Crystal  Space group  Case  Method  Result
Bi2Sr4O  I4mm  -  r2SCAN  calculated band gap 1.30 eV
PtCaSiGe2  I4mm  -  PBEsol  energy of formation -0.64 eV/atom
CsLuTe2  R-3m  -  PBEsol  energy of formation -1.32 eV/atom
ZnC2N2S2  C2/m  -  r2SCAN+rVV10  volume 16.8 Å³/atom
AlNi2Mo  P4/mmm  -  HSE06  elastic constant C33 283.2 GPa; elastic constant C44 150.7 GPa; Poisson's ratio (Hill average) 0.297; longitudinal speed of sound in a polycrystal 6.553 km/s; transverse speed of sound in a polycrystal 3.519 km/s; elastic Debye temperature 508.9 K
YZr2N3  I4/mmm  +1% biaxial strain in the (001) plane  HSE06  volume 12.8 Å³/atom
PdV2SrSe8  P-3  -  r2SCAN  density 5.106 g/cm³; mean distance to the nearest neighbour 2.391 Å; lattice constant a 6.270 Å; lattice constant c 8.863 Å; mean distance from the Se site to its first shell of neighbours 2.385 Å
BaS2  I4/mcm  +1.5% biaxial strain in (001), no Poisson relaxation  r2SCAN  energy relative to the unstrained cell 3.889 meV/atom; mean in-plane stress, positive in tension 1.587 GPa